We ran GGA-PBEsol on Bi2Cl5F [I4/mmm, No. 139] and found that its enthalpy of formation is -1.17 eV/atom.
Measurements on Ta (Im-3m) find a longitudinal speed of sound of 4.158 km/s (cubic, 0 K), a transverse speed of sound of 2036 m/s (293 K) and a Debye temperature of 245 K (representative value). We ran PET-OMat-S (machine-learned potential) on Ta [Im-3m, No. 229] and found that its aggregate compressional wave velocity VP is 3.764 km/s, its transverse elastic wave velocity in the polycrystal is 1.446 km/s and its θD from the mean sound velocity is 185.4 K.
When the (10-11) surface of Pt2Cu3 [R-3m] (9.2 Å film) is calculated with GGA-PBE (remark: doubtful: it includes the strain energy of another functional's geometry), the surface energy γ is 2.00 J m⁻².
We ran vdW-DF-C09 on a sheet of LuNbSe6 [Pm] (2 layers) (remark: doubtful) and found that its E_vac − EF is 5.64 eV.
When the (110) surface of B2 HfCo [Pm-3m] (8.8 Å film) is calculated with rev-vdW-DF2 (remark: not the ground state), the N(E) within ~0.2 eV of EF is 0.691 states/eV per atom and the maximum atom-resolved spin moment is 0.000 μB.
When V substituting for Mo (site 1 of 2) in TaMoN2 [P-3m1] (1 in 8) is calculated with r²SCAN, the N(E) within ~0.4 eV of EF is 0.410 states/eV per atom.
When a (11-20)-oriented BiS2Tl surface [R-3m, No. 166] (6.2 Å thick film) is calculated with GGA-PBE, the average nearest-neighbor distance is 2.877 Å, the z_max − z_min of the slab's atomic positions is 4.304 Å and the minimum interatomic distance is 2.742 Å.
We ran r2SCAN+D3(BJ) on In2SeTe [C2/m, No. 12] and found that its mean layer spacing is 4.724 Å.
When a (100)-oriented BaCdFP surface [P4/nmm, No. 129] (13.1 Å thick film) is calculated with r²SCAN, the electron affinity (EA) is 2.27 eV.
When a (0001)-oriented AlGaO3 surface [R-3, No. 148] (17.9 Å thick film) is calculated with HSE06@PBE, the electron affinity (EA) is 2.60 eV.
We ran LDA on Pb3CdSn2Te6 [Cmmm] (remark: doubtful: it includes the strain energy of another functional's geometry) and found that its enthalpy of formation is -0.29 eV/atom.
When a (11-20)-oriented As5Ga2In3 surface [R3m, No. 160] (6.3 Å thick film) is calculated with GGA-PBEsol, the ionization energy is 4.97 eV.